| Formula | Symmetry | Method | Result |
|---|---|---|---|
| CsK2Sc(PO4)2 | P-3m1 | r²SCAN shifted to the HSE06 gap | refractive index perpendicular to the c axis at 589 nm 1.67; index of refraction along c at a wavelength of 589 nm 1.66 |
| BaCo2F6 | P-31m | r²SCAN+U shifted to the HSE06 gap | refractive index perpendicular to the c axis at 589 nm 1.50; index of refraction along c at a wavelength of 589 nm 1.49 |
| Na2NiSi4O10 | P-1 | r²SCAN+U shifted to the HSE06 gap | refractive index at 589 nm nearly normal to the ac plane 1.57; real part of the refractive index at 589 nm with the electric field 12° off the a axis 1.58; principal index of refraction at λ = 589 nm with vibration direction 26° from c 1.59 |
| TiAtCl2 | Amm2 | r²SCAN+U+rVV10 shifted to the HSE06 gap | refractive index n along [100] at λ = 589 nm 2.42; refractive index along the b axis at 589 nm 2.44; index of refraction along c at a wavelength of 589 nm 2.18 |
| LiInSiF6 | P312 | r²SCAN shifted to the HSE06 gap | refractive index perpendicular to the c axis at 589 nm 1.60; index of refraction along c at a wavelength of 589 nm 1.55 |
| PaVSiO6 | P312 | r²SCAN shifted to the HSE06 gap | refractive index perpendicular to the c axis at 589 nm 2.20; index of refraction along c at a wavelength of 589 nm 2.22 |
| C22H24N4O4Zn | P-1 | r²SCAN+rVV10 shifted to the HSE06 gap | refractive index n at 44° from [010] (λ = 589 nm) 1.63; principal index of refraction at λ = 589 nm with vibration direction 30° from c 1.89; real part of the refractive index at 589 nm with the electric field 41° off the a axis 2.08 |
| K3Ta3O6(BO3)2 | P-62m | r²SCAN shifted to the HSE06 gap | refractive index perpendicular to the c axis at 589 nm 1.94; index of refraction along c at a wavelength of 589 nm 1.97 |